DFT results

We ran r2SCAN on Hf on Ga's site with added H near the interface of amorphous Al2O3 on β-Ga2O3(-201) (2.3 Å inside β-phase Ga2O3 from interface #1) (remark: one site in one model; shallow levels aren't counted; its depth differs with its charge) and found that its stable charge across the gap of β-Ga2O3 is 2 e.